Compound; Space group; lab value; Functional; Remark; TO phonon at Γ [cm⁻¹]
rock-salt europium(II) telluride; Fm-3m, #225; zone-centre TO phonon 111.7 cm⁻¹ (2 K, IR measurements); vdW-DF3-opt2; -; 120
rock-salt PbTe; Fm-3m; zone-centre TO phonon 31 cm⁻¹ (NaCl structure); PET-MAD, harmonic, on a structure that the potential relaxed and DFT didn't; -; 35.3
YbTe; Fm-3m; zone-centre TO phonon 98 cm⁻¹ (IR); LAK; -; 107
zinc-blende AlP; F-43m; zone-centre TO phonon 54.5 meV (zincblende); r²SCAN+D3; -; 446
cubic cuprous nitride; -; -; r²SCAN-L; the highest polar mode's; 640
spinel zinc gallate; Fd-3m, #227; -; HSEsol; the highest polar mode's; 574
CdCl2 (cadmium(II) chloride); R-3m, #166; -; PBE+D3; the highest polar mode's; 200
gurimite (barium orthovanadate); -; -; r²SCAN+D3; the highest polar mode's; 876
chalcostibite CuSbS2; Pnma; -; GGA-PBEsol; the highest polar mode's; 343
CsCl-type cesium bromide; Pm-3m, #221; zone-centre TO phonon 73 cm⁻¹ (CsCl type, infrared reflectivity oscillator fit); r²SCAN+D4; -; 71.9
Na2Ti3O7 (sodium trititanate); P21/m, #11; -; HSE06+D3; the highest polar mode's; 958
zinc-blende GaN; F-43m; zone-centre TO phonon 555 cm⁻¹ (zincblende, 298 K, Raman); r²SCANh; -; 555